crystal & symmetry & case & method & remark & result \\
\hline
BiSbSe$_3$ & - & two-dimensional (2D) nanosheet & DFT (LDA) & doubtful: it includes the strain energy of another functional's geometry & energy of formation -0.2 eV/atom \\
titanium disulphide & P$\bar{3}$m1, no. 164 & two-dimensional (2D) nanosheet, 5-layer-thick film & DFT (LDA) & - & work function 6.1 eV \\
ordered W$_{0.5}$Mo$_{0.5}$Si$_2$ & I4$_1$/amd, no. 141 & (001) facet, 3.9-Å-thick slab & DFT-PBEsol & - & surface energy 2.6 J/m2 \\
intermetallic TiTaRu$_2$ & Fm$\bar{3}$m, no. 225 & (110) facet, 6.6-Å-thick slab & DFT-PBEsol & - & work function 4.7 eV \\